Computed values

a-InGaZnO$_{4}$ at a low density of 5.53 g/cm³, O atom (bonded to 2 In and 1 Zn; 2.88 Å from the defect) at an O vacancy (charge +2; the missing O was bonded to 2 In and 1 Zn; nearest metals In at 2.2 Å, In at 2.4 Å, Zn at 2.6 Å, Zn at 3.7 Å and Zn at 3.7 Å) | DFT-r2SCAN (remark: not checked against measurements; a learned potential made the glass; without the cell's charged background, about 0.2 eV higher per unit of positive charge; with the core hole its sign may differ) | initial-state ΔBE(O 1s) vs. the O mean in the defect-free film: 0.10 eV | change in the atom's initial-state O 1s binding energy on introducing the defect: 0.52 eV